Calculated properties

Calculations on Sr₂CaO₃ in C2/m with r2SCAN+rVV10 yield a calculated bandgap energy of 3.8 eV.
With HSE06, we obtain for cubic HfO2 in Fm-3m a calculated bandgap energy of 5.4 eV. Experiment gives HfO2 (amorphous) a band gap of 5.7 eV (electron energy loss spectroscopy).
Calculations on CuAu7(SeO3)8 in P-1 with HSE06 with spin-orbit coupling yield a Rashba character of the spin texture around the conduction band minimum in HSE06 of 0.00 %, a valence-band-edge valley splitting calculated with HSE06 of 0.000 meV and a difference between the minimum direct gap and the fundamental gap (HSE06+SOC) of 0.02 eV.
With r2SCAN+rVV10, we obtain for ThRh₂As in P2₁/c a calculated bandgap energy of 0.0 eV.
With r2SCAN, we obtain for Zr₃Ga in Pmma a mass density of 6.92 g/cm^3, an energy above the convex hull of competing phases of 75 meV per atom, an energy of cohesion of 5.30 eV per atom and an electronic density of states at the Fermi level N(EF) of 0.81 per eV per atom.
With PBEsol, we obtain for TiTaVCo₃Sn₂Bi in Cm a mean atomic volume of 17 Å³/atom.
Calculations on Ag14CuIn6Ga7O28 in P-3 with r2SCANh yield an enthalpy of formation of -1.2 eV per atom.
Calculations on Pd₂Cd₃ in P4₁32 with r2SCAN+rVV10 yield a bulk modulus K of 116 GPa.
With r2SCAN, we obtain for the (111) surface of LiBiO3 in Pnna (remark: on (111)) a r2SCAN NH₃(g) dissociative chemisorption barrier of 0.00 eV.
With r2SCAN, we obtain for Cs₃WAsSe₃ in Pnma a mean atomic volume of 40 Å³/atom.
Calculations on Zr₁₆N₁₆H in P-6m2 (spin-paired calculation) with r2SCAN yield a mean atomic volume of 12 Å³/atom.
With an optimally tuned hybrid (PBE-based), we obtain for ordered Mg₀.₇₅Zn₀.₂₅O in C2/m a tuned short-range exact-exchange admixture of 32.5 % and a spread Ω of the Wannier function used in the optimal tuning of 0.88 Å².